With hybrid DFT (HSE06), we obtain for carbon substituting for boron complexed with magnesium substituting for boron (C_B–Mg_B) in h-BN (at the measured lattice, charge +1, spin 1/2, about C1 symmetry, nucleus: B with 3 N at 1.43 to 1.46 Å, 1.43 Å from the atom with the most spin) (remark: in a test radical the isotropic part was over 25% off the all-electron value) an a_iso(¹¹B) of -8.87 MHz and a ¹¹B anisotropic hyperfine constant b (A∥ = a + 2b) of 5.24 MHz.

With PBEsol on HSE06 geometries, we obtain for boron substituting for gallium complexed with manganese substituting for gallium (B_Ga–Mn_Ga) in alpha-GaN (charge 0, spin 2, about C1 symmetry, nucleus: B with 4 N at 1.62 to 1.68 Å, part of the defect, 3.14 Å from the atom with the most spin) an a_iso(¹¹B) of 3.69 MHz, a ¹¹B anisotropic hyperfine constant b (A∥ = a + 2b) of 0.83 MHz, a nuclear quadrupole coupling constant of ¹¹B of -0.23 MHz and a Voronoi spin population of the atom of 0.016 electrons.

Calculations on aluminum substituting for silicon complexed with boron substituting for silicon (Al_Si–B_Si) in 4H-SiC [#186] (4H polytype, charge -1, spin 1/2, on the hexagonal site of Si and the quasi-cubic site of Si, about Cs symmetry, nucleus: B with 3 C at 1.60 to 1.66 Å, part of the defect, 2.5 Å from the atom with the most spin) with r2SCAN on HSE06 geometries (remark: in a test radical the isotropic part was over 25% off the all-electron value) yield an a_iso(¹¹B) of -4.40 MHz and a ¹¹B anisotropic hyperfine constant b (A∥ = a + 2b) of 0.55 MHz.